Simulation summary

Formula & Space group & System & Theory & Remark & Energy of formation [eV/atom] & lab value \\
\hline
YHf₂N₃ & I4/mmm, #139 & - & PET-OMAD-S (machine-learned potential) & - & -1.91 & - \\
selenium(IV) oxide (SeO₂) & Fm-3m, #225 & - & optB88-vdW & - & -0.16 & SeO2 (P42/mbc): formation enthalpy = -230 kJ/mol (298 K) \\
Mn₄RhPt & F-43m, #216 & - & SCAN & not the ground state; doubtful: it includes the strain energy of another functional's geometry & 0.10 & - \\
MgAl₂SiO₆ & R3, #146 & - & SevenNet-l3i5 (machine-learned potential) & - & -2.84 & - \\
triclinic rubrene (C₄₂H₂₈) & P-1, #2 & - & r2SCAN+rVV10 & - & 0.00 & - \\
MnCdNi₂ & I4/mmm, #139 & - & DFT-PBEsol & - & 0.06 & - \\
W₃Pd₂ & I4/mmm, #139 & - & DFT (LDA) & doubtful: it includes the strain energy of another functional's geometry & 0.08 & - \\
CuInSeS & P1, #1 & ordered P1 structure with 58% unlike-atom pairs & mBEEF & doubtful: it includes the strain energy of another functional's geometry & -0.48 & - \\
SnSSe & I2₁2₁2₁, #24 & - & PET-OMAD-S (machine-learned potential) & - & -0.29 & - \\
Mg6S2SeTe3 & P3m1 & - & OFR2 & doubtful: it includes the strain energy of another functional's geometry & -1.13 & - \\
Ti3Ir2NiGa2Al & Amm2 & - & SevenNet-0 (machine-learned potential) & - & -0.76 & - \\
Ta₂NbAl₅ & I4/mmm, #139 & - & DFT-r2SCAN & - & -0.35 & - \\
AgHgS & Ima2, #46 & - & PBEsol+D3(BJ) & doubtful: it includes the strain energy of another functional's geometry & 0.03 & - \\
ScIn₂AlN₄ & I4/mmm, #139 & - & DFT-PBEsol & - & -0.65 & - \\
Cd4Be3S6Se & R3m & - & PET-MAD-S 1.6 (machine-learned potential) & - & -0.85 & - \\
CeYAg₄In₂ & P4/mmm, #123 & - & SOGGA11 & doubtful: it includes the strain energy of another functional's geometry & -0.22 & - \\
AgAlSnSe₄ & I-4, #82 & - & SCAN & doubtful: it includes the strain energy of another functional's geometry & -0.56 & - \\
Ba₂AuCuAs₂ & P-6m2, #187 & - & r2SCAN+D3(BJ) & doubtful: it includes the strain energy of another functional's geometry & -0.96 & - \\
Ca₂ZnSn & Fm-3m, #225 & - & DFT-r2SCAN & - & -0.54 & - \\
Ti4NiAg & P4/mmm & - & DFT-r2SCAN & - & -0.17 & - \\
In₃BAl₂Sb₆ & Pmm2, #25 & - & PET-MAD-S 1.6 (machine-learned potential) & - & -0.05 & - \\
Sm₂Ni₂In & Cmmm, #65 & - & DFT-PBEsol & - & -0.36 & - \\
NbMoSiC₃ & P3m1, #156 & - & DFT-r2SCAN & - & 0.13 & - \\
MnAuCoGe & F-43m, #216 & - & RPA@PBEsol & doubtful: it includes the strain energy of another functional's geometry & 0.10 & - \\